| crystal | case | theory | remark | result |
|---|---|---|---|---|
| reduced-density amorphous InGaZnO4 (ρ = 5.24 g cm⁻³) | O atom (neighbours Ga at 1.84 Å (which has 4 O), Ga at 1.89 Å (4 O), Zn at 2.01 Å (5 O); 2.53 Å from the defect) at an O vacancy with one H 3.9 Å away (charge -1; as H on metal; the missing O was bonded to 2 In and 1 Ga; the metals nearest to the vacant site are In at 1.6 Å, In at 2.0 Å, In at 2.9 Å, In at 3.5 Å and Ga at 3.5 Å) | LAK on r2SCAN geometries | such values missed their lab check; a learned potential made the glass; metals trap two of the electrons, and in HSE06 such forms are almost never as stable as charge +1 | oxygen-17 quadrupolar coupling C_Q 4.42 MHz; asymmetry parameter η of the electric field gradient tensor 0.40 |
| Ga2O3 in the amorphous state | O atom (bonded to 3 Ga; 3.98 Å from the defect) at interstitial H (charge -1; as H on metal; nearest metals Ga at 1.5 Å, Ga at 2.4 Å, Ga at 3.1 Å, Ga at 3.2 Å and Ga at 3.3 Å) | HSE06 on r2SCAN geometries | such values missed their lab check; a learned potential made the glass; usually not the lowest form at this charge | oxygen-17 quadrupolar coupling C_Q 5.79 MHz |
| amorphous phase of In-Ga-Zn-O with 1:4:1 cation stoichiometry | O atom (bonded to 1 In, 2 Ga and 1 Zn; 3.61 Å from the defect) at an O vacancy (charge 0; the missing O was bonded to 2 Ga and 1 Zn; nearest metals Ga at 1.5 Å, Ga at 1.6 Å, Zn at 2.7 Å, Ga at 3.0 Å and Ga at 3.5 Å) | LAK on r2SCAN geometries | such values missed their lab check; a learned potential made the glass | oxygen-17 quadrupolar coupling C_Q 4.50 MHz |
| In-Ga-O in the amorphous phase (In:Ga at. ratio 1:5) | O atom (bonded to 1 In and 2 Ga; 3.27 Å from the defect) at an O vacancy with one H 3.2 Å away (charge -1; as H on metal; the missing O was bonded to 3 Ga; the metals nearest to the vacant site are Ga at 1.6 Å, In at 1.8 Å, Ga at 2.1 Å, Ga at 3.1 Å and Ga at 3.4 Å) | HSE06 on r2SCAN geometries | such values missed their lab check; a learned potential made the glass; metals trap two of the electrons, and in HSE06 such forms are almost never as stable as charge +1 | oxygen-17 quadrupolar coupling C_Q 5.15 MHz |
| Ga-Zn-O in the amorphous phase (Ga:Zn at. ratio 2:1) | O atom (bonded to 2 Ga and 2 Zn; 3.94 Å from the defect) at an O vacancy holding one H (charge -1; as H on metal; the missing O was bonded to 3 Ga; nearest metals Ga at 1.5 Å, Ga at 2.0 Å, Zn at 2.7 Å, Ga at 2.8 Å and Zn at 3.4 Å) | LAK on r2SCAN geometries | such values missed their lab check; a learned potential made the glass; metals trap two of the electrons | oxygen-17 quadrupolar coupling C_Q -3.21 MHz |
| In-Zn-O in the amorphous phase (In:Zn at. ratio 1:1) | O atom (bonded to 3 In and 1 Zn; 2.71 Å from the defect) at an O vacancy with one H 4.2 Å away (charge +1; as H on metal; the missing O was bonded to 3 In and 1 Zn; the metals nearest to the vacant site are In at 2.0 Å, In at 2.3 Å, In at 2.5 Å, Zn at 2.6 Å and Zn at 2.6 Å) | HSE06 on r2SCAN geometries | such values missed their lab check; a learned potential made the glass | oxygen-17 quadrupolar coupling C_Q 3.31 MHz |
| amorphous phase of In-Ga-Zn-O with 2:3:1 cation stoichiometry | O atom (bonded to 1 In and 2 Ga at 1.85 to 2.27 Å), melt-quench model no. 3, without defects | r²SCAN | such values missed their lab check; a learned potential made the glass | oxygen-17 quadrupolar coupling C_Q 5.47 MHz; asymmetry parameter η of the electric field gradient tensor 0.39 |
| In-Ga-O in the amorphous phase (In:Ga at. ratio 1:2) | O atom (bonded to 2 In and 1 Ga; 3.06 Å from the defect) at interstitial H (charge -1; as a hydroxyl; nearest metals Ga at 2.5 Å, Ga at 2.6 Å, In at 2.6 Å, Ga at 2.8 Å and In at 2.8 Å) | HSE06 on r2SCAN geometries | such values missed their lab check; a learned potential made the glass; metals trap two of the electrons, and in HSE06 such forms are almost never as stable as charge +1; includes a lasting rearrangement of the glass | oxygen-17 quadrupolar coupling C_Q 6.40 MHz |
| Ga-Zn-O in the amorphous phase (Ga:Zn at. ratio 1:1) | O atom (bonded to 3 Ga at 1.87 to 1.92 Å), melt-quench model no. 3, without defects | r²SCAN | such values missed their lab check; a learned potential made the glass | oxygen-17 quadrupolar coupling C_Q 5.95 MHz; asymmetry parameter η of the electric field gradient tensor 0.40 |
| amorphous phase of In-Ga-Zn-O with 3:2:1 cation stoichiometry | O atom (bonded to 3 In and 1 Ga; 2.73 Å from the defect) at an O vacancy holding two H (charge 0; as two H on metals; the missing O was bonded to 2 In and 1 Ga; nearest metals Ga at 2.0 Å, In at 2.0 Å, In at 2.2 Å, Ga at 3.2 Å and Ga at 3.4 Å) | HSE06 on r2SCAN geometries | such values missed their lab check; a learned potential made the glass | oxygen-17 quadrupolar coupling C_Q 2.74 MHz |
| amorphous phase of In-Ga-Zn-O with 2:1:1 cation stoichiometry | O atom (bonded to 2 In and 2 Zn; 3.20 Å from the defect) at an O vacancy with one H 2.6 Å away (charge -1; as H on metal; the missing O was bonded to 2 In and 2 Zn; the metals nearest to the vacant site are Zn at 1.6 Å, In at 1.9 Å, In at 2.1 Å, Zn at 2.5 Å and Zn at 3.5 Å) | LAK on r2SCAN geometries | such values missed their lab check; a learned potential made the glass; metals trap two of the electrons, and in HSE06 such forms are almost never as stable as charge +1 | oxygen-17 quadrupolar coupling C_Q 1.58 MHz |
| In2O3 in the amorphous state | O atom (bonded to 4 In at 2.16 to 2.24 Å), melt-quench model no. 5, without defects | r²SCAN | such values missed their lab check; a learned potential made the glass | oxygen-17 quadrupolar coupling C_Q 2.05 MHz; asymmetry parameter η of the electric field gradient tensor 0.60 |
| amorphous phase of In-Ga-Zn-O with 5:1:3 cation stoichiometry | O atom (bonded to 2 In and 1 Ga; 3.39 Å from the defect) at an O vacancy with one H 2.5 Å away (charge -1; as H on metal; the missing O was bonded to 3 In and 1 Zn; the metals nearest to the vacant site are In at 1.6 Å, In at 1.8 Å, Zn at 2.7 Å, In at 2.7 Å and In at 3.3 Å) | HSE06 on r2SCAN geometries | such values missed their lab check; a learned potential made the glass; metals trap two of the electrons, and in HSE06 such forms are almost never as stable as charge +1 | oxygen-17 quadrupolar coupling C_Q 4.58 MHz |
| In-Ga-O in the amorphous phase (In:Ga at. ratio 2:1) | O atom (bonded to 1 In and 2 Ga; 3.93 Å from the defect) at an O vacancy holding two H (charge +2; as one H on metal and a hydroxyl; the missing O was bonded to 2 In and 1 Ga; nearest metals Ga at 1.9 Å, In at 2.2 Å, In at 2.2 Å, In at 3.4 Å and In at 3.7 Å) | HSE06 on r2SCAN geometries | such values missed their lab check; a learned potential made the glass | oxygen-17 quadrupolar coupling C_Q 6.40 MHz |
| In-Ga-O in the amorphous phase (In:Ga at. ratio 1:1) | O atom (bonded to 1 In and 3 Ga at 1.97 to 2.16 Å), melt-quench model no. 5, without defects | HSE06 on r2SCAN geometries | such values missed their lab check; a learned potential made the glass | oxygen-17 quadrupolar coupling C_Q 1.81 MHz |
| amorphous phase of In-Ga-Zn-O with 5:1:6 cation stoichiometry | O atom (bonded to 3 In and 1 Ga; 3.87 Å from the defect) at an O vacancy with one H 3.7 Å away (charge -1; as H on metal; the missing O was bonded to 2 In and 2 Zn; the metals nearest to the vacant site are Zn at 1.8 Å, In at 2.0 Å, Zn at 2.3 Å, In at 2.7 Å and In at 3.4 Å) | HSE06 on r2SCAN geometries | such values missed their lab check; a learned potential made the glass; it may ionize in a larger cell; metals trap two of the electrons, and in HSE06 such forms are almost never as stable as charge +1 | oxygen-17 quadrupolar coupling C_Q -1.79 MHz |
| amorphous In-Zn oxide (In:Zn = 5:1) | O atom (bonded to 3 In and 1 Zn; 3.52 Å from the defect) at an O vacancy (charge +2; the missing O was bonded to 3 In and 1 Zn; nearest metals Zn at 2.1 Å, In at 2.4 Å, In at 2.5 Å, In at 2.6 Å and In at 3.1 Å) | HSE06 on r2SCAN geometries | such values missed their lab check; a learned potential made the glass | oxygen-17 quadrupolar coupling C_Q 1.49 MHz |
| Ga-Zn-O in the amorphous phase (Ga:Zn at. ratio 1:5) | O atom (bonded to 4 Zn; 3.04 Å from the defect) at interstitial H (charge -1; as H on metal; nearest metals Zn at 1.7 Å, Zn at 1.7 Å, Zn at 2.2 Å, Zn at 2.8 Å and Zn at 3.4 Å) | r²SCAN | such values missed their lab check; a learned potential made the glass; usually not the lowest form at this charge | oxygen-17 quadrupolar coupling C_Q 2.13 MHz; asymmetry parameter η of the electric field gradient tensor 0.88 |
| In-Ga-O in the amorphous phase (In:Ga at. ratio 3:1) | O atom (bonded to 1 In and 2 Ga; 3.66 Å from the defect) at an O vacancy (charge 0; the missing O was bonded to 4 In; nearest metals In at 1.8 Å, In at 2.0 Å, In at 2.4 Å, In at 2.6 Å and In at 3.3 Å) | LAK on r2SCAN geometries | such values missed their lab check; a learned potential made the glass; it may ionize in a larger cell | oxygen-17 quadrupolar coupling C_Q 2.72 MHz |
| amorphous phase of In-Ga-Zn-O with 10:1:1 cation stoichiometry | O atom (bonded to 4 In at 2.14 to 2.32 Å), melt-quench model no. 6, without defects | r²SCAN | such values missed their lab check; a learned potential made the glass | oxygen-17 quadrupolar coupling C_Q -2.73 MHz; asymmetry parameter η of the electric field gradient tensor 0.70 |
| amorphous phase of In-Ga-Zn-O with 1:3:6 cation stoichiometry | O atom (bonded to 1 In, 1 Ga and 1 Zn; 2.74 Å from the defect) at an O vacancy holding two H (charge +2; as one H on metal and a hydroxyl; the missing O was bonded to 1 Ga and 3 Zn; nearest metals Ga at 1.6 Å, Zn at 2.1 Å, Zn at 2.1 Å, Zn at 2.6 Å and In at 3.4 Å) | LAK on r2SCAN geometries | such values missed their lab check; a learned potential made the glass | oxygen-17 quadrupolar coupling C_Q 4.77 MHz |
| amorphous phase of In-Ga-Zn-O with 2:1:3 cation stoichiometry | O atom (bonded to 1 In, 1 Ga and 1 Zn at 1.81 to 2.12 Å), melt-quench model no. 5, without defects | HSE06 on r2SCAN geometries | such values missed their lab check; a learned potential made the glass | oxygen-17 quadrupolar coupling C_Q 4.54 MHz |
| In-Zn-O in the amorphous phase (In:Zn at. ratio 2:1) | O atom (bonded to 4 In at 2.12 to 2.34 Å), melt-quench model no. 6, without defects | r²SCAN | such values missed their lab check; a learned potential made the glass | oxygen-17 quadrupolar coupling C_Q -2.15 MHz; asymmetry parameter η of the electric field gradient tensor 0.68 |
| amorphous Ga-Zn oxide (Ga:Zn = 1:2) | O atom (bonded to 1 Ga and 2 Zn; 2.99 Å from the defect) at an O vacancy with one H 3.9 Å away (charge -1; as H on metal; the missing O was bonded to 1 Ga and 3 Zn; the metals nearest to the vacant site are Zn at 1.5 Å, Zn at 1.6 Å, Zn at 1.8 Å, Zn at 2.0 Å and Zn at 3.3 Å) | LAK on r2SCAN geometries | such values missed their lab check; a learned potential made the glass; metals trap two of the electrons, and in HSE06 such forms are almost never as stable as charge +1; the sign means little, as η is near 1 | oxygen-17 quadrupolar coupling C_Q -3.68 MHz |
| amorphous phase of In-Ga-Zn-O with 1:3:2 cation stoichiometry | O atom (bonded to 3 Ga; 1.80 Å from the defect) at an O vacancy (charge 0; the missing O was bonded to 3 Ga; nearest metals Ga at 1.6 Å, Ga at 2.5 Å, Zn at 2.6 Å, Ga at 2.6 Å and Ga at 3.3 Å) | LAK on r2SCAN geometries | such values missed their lab check; a learned potential made the glass | oxygen-17 quadrupolar coupling C_Q 5.19 MHz |
| amorphous In-Ga-Zn oxide (In:Ga:Zn = 4:1:1) | O atom (bonded to 2 In and 2 Ga; to 1 In and 2 Ga without the defect; 3.52 Å from the defect) at an O vacancy (charge 0; the missing O was bonded to 4 In; nearest metals In at 2.0 Å, In at 2.1 Å, In at 2.5 Å, In at 2.7 Å and Ga at 3.4 Å) | LAK on r2SCAN geometries | such values missed their lab check; a learned potential made the glass | oxygen-17 quadrupolar coupling C_Q 4.11 MHz |
| amorphous phase of In-Ga-Zn-O with 1:1:4 cation stoichiometry | O atom (bonded to 4 Zn at 1.95 to 2.01 Å), melt-quench model no. 5, without defects | r²SCAN | such values missed their lab check; a learned potential made the glass | oxygen-17 quadrupolar coupling C_Q -1.71 MHz; asymmetry parameter η of the electric field gradient tensor 0.83 |
| amorphous phase of In-Ga-Zn-O with 1:2:1 cation stoichiometry | O atom (bonded to 1 In and 2 Ga; 2.07 Å from the defect) at an O vacancy (charge +2; the missing O was bonded to 1 In and 3 Ga; nearest metals In at 2.0 Å, Ga at 2.3 Å, Ga at 2.3 Å, Ga at 2.6 Å and Ga at 3.4 Å) | LAK on r2SCAN geometries | such values missed their lab check; a learned potential made the glass; includes a lasting rearrangement of the glass | oxygen-17 quadrupolar coupling C_Q 5.51 MHz |